MgTaRuIr (F-43m, no. 216), (110)-oriented surface, 11.0-Å-thick slab
functional: PET-OMAD-S (machine-learned potential)
surface energy per unit area: 2.3 J/m2

YNi12 (I4/mmm, no. 139), neutral oxygen interstitial, 26 atoms per supercell
functional: HSE06
highest spin magnetic moment among all atomic sites: 0.957 μB

ZrPtPdIn (F-43m)
functional: r2SCAN
density of states within about 0.4 eV of the Fermi energy: 0.539 states/eV per atom

Ba2GeBi5 (I4mm), neutral Ge-on-Bi antisite (5-fold site), 32-atom cell, from the pure elements
functional: SevenNet-0 (machine-learned potential)
formation energy: 0.0 eV

ScRuIn (I4mm), (110) surface, 9.5 Å film
functional: PBEsol
work function: 4.2 eV

ordered In0.875Al0.125As (I-4m2, no. 119), neutral indium vacancy defect (site 1 of 3), 32-atom supercell, elemental reference states
functional: PBEsol
formation energy: 3.2 eV

Y2N (R-3m, no. 166)
functional: MS0
density of states within about 0.2 eV of the Fermi energy: 0.598 states/eV per atom
⟨v_F⟩: 3.785 10⁵ m/s

ScHf3Ir12 (P4/mmm, no. 123), neutral iridium vacancy defect (site 1 of 5), 32-atom supercell, elemental reference states
functional: r2SCAN
formation energy: 2.7 eV

Ti2V4Pd3 (Fmm2, no. 42)
functional: PBEsol
enthalpy of formation: -0.2 eV per atom

Ta3Mo (I4/mmm, no. 139), (100)-oriented surface, 9.2-Å-thick slab
functional: r2SCAN
surface energy per unit area: 2.6 J/m2

CaAu5Al (I-4m2, no. 119)
functional: PBEsol
density of states within about 0.4 eV of the Fermi energy: 0.352 states/eV per atom

Cu3Nb2O8 (P-1)
functional: r2SCAN+D3(BJ)-ATM
remark: not the ground state
computed energy gap between occupied and unoccupied states: 0.774 eV